{"compound": "HfFe4Ni", "space_group": "F-43m", "method": "PET-OMat-S (machine-learned potential)", "energy of mixing from HfFe5 and HfNi5 in the F-43m structure [meV/atom]": 44.79, "Poisson's ratio (Hill average)": 0.281, "longitudinal speed of sound in a polycrystal [km/s]": 4.987, "transverse speed of sound in a polycrystal [km/s]": 2.753, "elastic Debye temperature [K]": 391.6}